crystal	space group	system	observed	functional	ΔEf [eV atom⁻¹]
(Bi0.75Sb0.25)2MgO6	P4_2/mnm, No. 136	random-alloy phase	-	r²SCAN	-1.5
LuV0.5Ni0.5O3	Pnma	random alloy	-	r2SCAN+U	-3.0
CuIn0.733Sc0.267O2	R-3m, No. 166	random-alloy phase	-	r²SCAN	-1.7
Ti0.5Hf0.5P2	Pnma	random alloy	-	r²SCAN	-0.9
SnTeSe	C2/m, No. 12	-	-	r2SCAN+rVV10	-0.3
Mo0.238V0.762Si2	P6_222, No. 180	random-alloy phase	-	r²SCAN	-0.5
GdV0.625Ti0.375O3	Pnma, No. 62	random-alloy phase	-	r2SCAN+U	-3.4
AgHg2AlTe4	I-42m, No. 121	-	-	r2SCAN+rVV10	-0.3
NiZn0.476Sc0.524Sb	F-43m, No. 216	random-alloy phase	-	r²SCAN	-0.6
PtTe0.48S1.52	P-3m1	random alloy	-	r2SCAN+rVV10	-0.4
Fe0.25Mn0.75Pd	P4/mmm, No. 123	random-alloy phase	-	r²SCAN	-0.4
ScSi0.5Ga0.5	Cmcm, No. 63	random-alloy phase	-	r²SCAN	-0.8
Cu2HgSiSe0.417S3.583	Pmn2_1, No. 31	random-alloy phase	-	r²SCAN	-0.5
Ti1.476Zr0.524Cu	I4/mmm	random alloy	-	r²SCAN	-0.1
Ba5Nb2.5Ta1.5O15	P-3m1, No. 164	random-alloy phase	-	r²SCAN	-3.2
CoSc7Cl12	R-3, No. 148	-	-	r²SCAN	-2.1
Sr2P6O17	P21	-	-	r²SCAN	-2.6
barium diselenide	I4/mmm, No. 139	-	-	r2SCAN+rVV10	-1.6
KPa(AsO4)2	P-3m1, No. 164	-	-	r²SCAN	-2.2
brannerite-type manganese metavanadate	C2/m, No. 12	-	formation enthalpy -477.9 kcal/mol (powder, 298.15 K, from the elements, solution calorimetry)	r2SCAN+U	-2.3
V3Se3Te	C2/m, No. 12	random-alloy phase	-	r²SCAN	-0.9
RuP	Pnma	-	-	r²SCAN	-0.6
Ge0.867Ru0.133Te	R3m	random alloy	-	r2SCAN+rVV10	0.0